Simulation summary

Compound & System & Functional & Remark & Result \\
\hline
Hf0.5Zr0.5O2 with the monoclinic P21/c structure, Zn acceptors on 3.12% of the cation sublattice, O-site vacancies (1.56%) providing charge compensation & epitaxial constraint: polar phase (111), biaxial strain -2%, orientation of lowest energy for this phase, 1 SQS, Zr16Hf15ZnO63 & r2SCAN+rVV10 & the monoclinic phase is strongly distorted & effective coordination number of Zn 4.9; mean bond length of Zn 2.073 Å; effective coordination number of Hf 6.4; mean bond length of Hf 2.110 Å; effective coordination number of Zr 6.3; mean bond length of Zr 2.124 Å \\
bare (010)-oriented β-Ga2O3 surface & Cl atom (bonded to 2 Ga of the surface) of the adsorbed product of the step HfCl4 → HfCl3* + Cl*, θ = 0.73 nm⁻² & r2SCAN on r2SCAN+rVV10 geometries & the surface is metastable, as it has a lower form; the product may have lower forms & Bader charge of Cl (ground state) -0.55 e; Bader charge of Cl (with the core hole, counting its charge) 0.09 e; adsorbate's gain of Bader electrons with the core hole (which overstates the charge transfer) 0.31 \\
cubic diamond (carbon) & substitutional Te atom (Te_C), q = -1, S = 1/2, Te relaxed off-site, no electron-phonon scattering, defect density 1e20 cm⁻³ & HSE06 (partly with r2SCAN force constants) + T-matrix and Boltzmann transport & the same calculation in r2SCAN missed its lab check on dopants that give free carriers; leaves out scattering by the defect's spin or reorientation; from a small supercell, whose images affect the defect strongly & lattice thermal conductivity at 300 K (with only the defect's mass change) 557 W/(m K); lattice thermal conductivity at 300 K (with only the defect's force-constant change) 753 W/(m K) \\
gaseous (CF3)2C=CH2 & name: hexafluoroisobutene & ωB97M-V//ωB97X-D3(BJ) & not checked against measurements & anion vertical detachment energy 0.96 eV \\